## Hg3Mg4O7 in I4/mmm
PBEsol results
bulk modulus: 120 GPa